evGW0@r2SCAN run on CdSe [I-43m] finished: computed Eg = 2.20 eV [measured: CdSe (phase not stated): band gap = 1.74 eV (direct, approximate)]
PBEsol run on LiSb3O4F2 [Amm2] finished: computed Eg = 2.52 eV
HISS run on monoclinic Hg₈Cd₂SeS₅Te₄ [Cm] finished: computed Eg = 0.00 eV
MN12-SX run on orthorhombic Li₂YScTe₄ [Imma] finished: computed Eg = 1.67 eV
HSE06+D3 run on C9H6CrO3 [P21/m], at 2 GPa finished: computed Eg = 4.26 eV
HISS run on trigonal TiMoReS₆ [P3m1] finished: computed Eg = 0.00 eV
LDA run on Cr2GaC MAX phase [P63/mmc], -2% biaxial strain in the (0001) plane finished: computed Eg = 0.00 eV [measured: unstrained Cr2GaC (Cr2AlC type, P63/mmc): band gap = 0 eV (a metal, no gap)]
HSE06 run on tetragonal ScPTe [P4/nmm], at the lattice parameters of ScAsTe finished: computed Eg = 0.00 eV
r2SCAN run on BaSrCrSnO6 [F-43m], -3% biaxial strain in the (001) plane (remark: doubtful: the gap is so narrow that the bands may be crossed or inverted) finished: computed Eg = 0.08 eV
HSE06 run on hexagonal AuRhSe₂ [P6₃/mmc], [0001], [112̄0] shear strain component = +6.75% finished: computed Eg = 0.88 eV
PBEsol run on monoclinic CoNiAlSi₂ [P2/c] finished: computed Eg = 0.00 eV
PBEsol run on PbFBr, sheet finished: computed Eg = 2.91 eV
HSE06 run on Sr5CaO6 [C2/m], -2% biaxial strain in the (010) plane finished: computed Eg = 4.73 eV
mTASK run on Ba2GaTaO6 [Fm-3m] finished: computed Eg = 5.25 eV
r2SCAN run on tetragonal VZnGa₂ [I4̄m2] finished: computed Eg = 0.00 eV
DSH+SOC run on hanawaltite (Hg₇O₃Cl₂), (001)-plane biaxial strain: -1% finished: computed Eg = 2.23 eV